First-principles data

Q: What does HSE give for neutral V_Ta in Ti₅TaAl₂C₄ (space group P3̄m1) (simulation box of 48 atoms)?
A: The mean density of states in a window of roughly ±0.4 eV centred on E_F is 0.206 states/eV per atom.

Q: What does GGA-PBEsol give for CoRu₃Cu₃ (space group Imm2)?
A: The mean density of states in a window of roughly ±0.4 eV centred on E_F is 1.108 states/eV per atom, the spin polarisation of the electronic states near the Fermi level is -16.00 % and the highest spin magnetic moment among all atomic sites is 1.177 μ_B.